We ran r²SCAN+rVV10 on orthorhombic bismuth(III) selenide and found that its magnetic moment is 0.00 μB per atom.

When the (010) surface of PtGeS [Pca21] is calculated with r²SCAN+rVV10, the ionisation energy is 5.87 eV.

When Bi2ScS4Br [C2/m] is calculated with r²SCAN+rVV10, the computed E$_g$ is 2.15 eV.

When TaTi$_2$C$_3$ [#164] is calculated with r2SCAN, the mean interband contribution to Im ε between 800 and 2500 nm is 8.1, the spectrally averaged (700–1350 nm) volume-normalised absorption of a small nanosphere in water is 11.1 μm² per μm³ and the spectrally averaged (400–700 nm) volume-normalised absorption of a small nanosphere in water is 9.3 μm² per μm³.

We ran HSE06 on PdPrH$_4$ [#63] (remark: 4f levels left out) and found that its computed E$_g$ is 0.00 eV.

When polar orthorhombic hafnia [#29] is calculated with r²SCAN+rVV10, the calculated density is 10.56 g/cm3, the decomposition energy ΔE$_d$ (compound minus competing phases) is 15 meV per atom and the energy of cohesion is 7.98 eV per atom. When HfO2 (phase not stated) is measured, the density is 10.108 g/cm³ (X-ray diffraction) and the cohesive energy is 7.815 eV per atom (heats of formation).

We ran HSE06 on Na2Sn4O9 [P-3c1] and found that its computed direct gap E$_g$^dir is 3.53 eV and its computed band gap including spin-orbit coupling is 3.49 eV.

When AlTl$_2$Ca$_7$O$_2$ [#65] is calculated with vdW-DF-cx, the magnetic moment is 0.00 μB per atom.

We ran GIPAW in r²SCAN-L, on the structure from r²SCAN on magnesium germanium nitride [#122] and found that its ²⁵Mg NMR shift is 69.9 ppm.

When InMgCuTe$_3$ [#8] is calculated with r²SCAN+rVV10, the magnetic moment is 0.00 μB per atom.

We ran r2SCAN on SrZn2As2 [P-3m1] and found that its calculated density is 5.47 g/cm3, its decomposition energy ΔE$_d$ (compound minus competing phases) is -91 meV per atom and its energy of cohesion is 2.91 eV per atom.

When MgZnTe2 [P-4m2] (pair: Mg Zn) is calculated with a learned potential, the lowest two-atom swap energy from a machine-learned potential (MLIP-relaxed cells, no DFT relaxation) is -0.06 eV and the ΔE of the lowest-energy other atomic arrangement vs. the reference crystal by machine-learning force field (minimal cells, or any cell if clearly more stable than the reference, MLFF-relaxed and not DFT-relaxed) is -11 meV per atom.

We ran Boltzmann equation in r²SCAN on InCd$_3$CuS$_5$ [#1] and found that its off-diagonal share of the lattice thermal conductivity at 300 K from r2SCAN Boltzmann transport is 2.71 %, its κ$_L$,max/κ$_L$,min at 300 K (r2SCAN, BTE) is 1.17, its lattice thermal conductivity along the least conductive direction at 300 K (BTE, r2SCAN) is 5.76 W/m-K, its mean phonon Γ/ω at 300 K (r2SCAN BTE) is 1.66 % and its average κ$_L$ (r2SCAN, 300 K) is 6.14 W/m-K.

When CrCaTeO$_6$ [#9] is calculated with r²SCAN+U, the calculated density is 4.65 g/cm3 and the decomposition energy ΔE$_d$ (compound minus competing phases) is 20 meV per atom.

We ran r²SCANh on Zn2GeSiP4 [I-4] and found that its computed E$_g$ is 1.91 eV.

We ran phonons alone in r²SCAN, at 300 K on CuIrHf [#63] and found that its electron MFP at 300 K from r²SCAN is 6.7 nm.